Calculated properties

Compound	Symmetry	Case	Method	Remark	Result
MnNi₃	I4/mmm	-	BEEF-vdW	not the ground state; doubtful: it includes the strain energy of another functional's geometry	formation enthalpy 0.0 eV per atom
NbScSi	P4/nmm	(100) facet, thickness t = 3.8 Å	r2SCAN	-	electron work function 3.3 eV
As₂MnSc₃Zr₃	P31m	Ta incorporated on the Zr sublattice (Ta(Zr)), 1 in every 9 substituted	r2SCAN	-	DOS within ~0.4 eV of E_F 0.976 states/eV per atom
Al₈Hf₃Ti	R3m	-	PBEsol	-	DOS within ~0.4 eV of E_F 0.412 states/eV per atom
Cu₂Ni₆Pb₁₁Sn	Pm	-	PBEsol	-	formation enthalpy 0.1 eV per atom
MoNb₅Ti₂	I4/mmm	Hf incorporated on the Nb sublattice (Hf(Nb)) (14-fold site), 1 in every 20 substituted	HSE06	-	substitutional energy 0.2 eV
Bi₄Sc₅Sn	I4/m	(110) facet, thickness t = 13.2 Å	BEEF-vdW	-	DOS within ~0.2 eV of E_F 0.434 states/eV per atom
Ge₂Ni₂Zr	I4/mmm	Si incorporated on the Ge sublattice (Si(Ge)), 1 in every 10 substituted	r²SCAN+rVV10+SOC	doubtful: it includes the strain energy of another functional's geometry	substitutional energy -0.7 eV
Ga2Te5	I4/m	Cd substituting for Te (4-fold site), 1 in 20	r2SCAN	-	a 8.173 Å; lattice constant c 6.896 Å; ⟨d_NN⟩ (dopant site, 4-fold coordination) 2.986 Å; ΔV/V (per-atom volumes) 0.190 %
Cd₄Se₃Te	P3m1	Bi incorporated on the Se sublattice (Bi(Se)) (site 1 of 6), 1 in every 18 substituted	PBEsol	doubtful	net spin magnetic moment per cell 0.337 Bohr magnetons; highest spin magnetic moment among all atomic sites 0.084 Bohr magnetons
KLiTe₂Zn	I-4m2	-	vdW-DF3-opt2	-	conduction-band effective mass 0.16 m₀
CaHg₂	P6/mmm	neutral missing Ca atom (V(Ca)), supercell of 36 atoms, under mercury-rich conditions	SevenNet-0 (machine-learned potential)	-	defect formation energy 0.2 eV
Cr2C	R-3m	P substituting for C, 14.3% P	r2SCAN	-	a 2.864 Å; lattice constant c 12.77 Å; ⟨d_NN⟩ (dopant site, 6-fold coordination) 2.250 Å; ΔV/V (per-atom volumes) 4.498 %
Br₆Li₂U	C2/m	(110) facet, thickness t = 11.3 Å	r2SCAN	-	highest spin magnetic moment among all atomic sites 1.935 Bohr magnetons
CdS₃SeZn₃	Cm	(010) facet, thickness t = 7.8 Å	HSE06	-	γ_surf 0.4 J/m2
Mg₅Ni₃O₈	R-3m	neutral missing Mg atom (V(Mg)) (site 1 of 3), 32-site supercell, all Δμ = 0 relative to the elemental phases	r2SCAN	doubtful: two programs disagree under PBEsol	defect formation energy 7.2 eV
Co₂PdSe₁₂Ta₄	-	neutral missing Se atom (V(Se)) (site 6 of 6) in a sheet, 38-atom supercell	TM	-	E_vac − E_CBM 5.2 eV
BaSr2RhO5	Immm	-	PBEsol	-	DOS within ~0.4 eV of E_F 0.421 states/eV per atom; spin polarization near the Fermi level -2.51 %; highest spin magnetic moment among all atomic sites 0.084 Bohr magnetons
Sc2AsS	R-3m	Mo substituting for Sc, 1 in 14	r2SCAN	-	a 3.768 Å; lattice constant c 18.38 Å; ⟨d_NN⟩ (dopant site, 6-fold coordination) 2.638 Å; ΔV/V (per-atom volumes) -1.488 %
C₂N₄SrZn	P2₁/m	neutral missing Sr atom (V(Sr)), 32-site supercell, all Δμ = 0 relative to the elemental phases	rVV10	doubtful: it includes the strain energy of another functional's geometry	defect formation energy 7.8 eV
Cl₂NbSe₂	P-1	atomically thin sheet, number of layers: 2	r²SCAN+D3(BJ)-ATM	-	cleavage energy 0.2 J/m2
barium iron tantalate (Ba₂FeTaO₆)	Fm-3m	neutral Fe-on-Ta antisite defect (Fe(Ta)), 40-site supercell, all Δμ = 0 relative to the elemental phases	LDA	not the ground state; doubtful: it includes the strain energy of another functional's geometry	defect formation energy 7.2 eV
MgPbS₂	R-3m	(11-20) facet, thickness t = 3.9 Å	N12	-	ionisation energy 5.1 eV
MgRh₂	P6₃/mmc	-	PET-OMAD-S (machine-learned potential)	-	V/N 15 Å^3/atom